Computed values

crystal & system & theory & remark & C_Q(¹⁷O) [MHz] \\
\hline
amorphous In-Ga-Zn oxide (In:Ga:Zn = 4:2:3) & O atom (bonded to 2 In and 1 Ga; 2.52 Å from the defect) at an O vacancy holding one H (charge +1; as H on metal; the missing O was bonded to 2 In and 1 Ga; nearest metals Ga at 1.6 Å, In at 2.1 Å, In at 2.9 Å, In at 3.1 Å and Ga at 3.2 Å) & HSE06 on r²SCAN geometries & such values missed their lab check; a learned potential made the glass & 4.80 \\